Simulation summary

## monoclinic ordered BiSbSe₀.₅Te₂.₅ (space group Cm), +4.5% uniaxial strain along [010]
PBE+D3(BJ) results
distance from Te to its farthest first-shell neighbor: 3.267 angstrom
average strain perpendicular to the loading direction: -1.541 %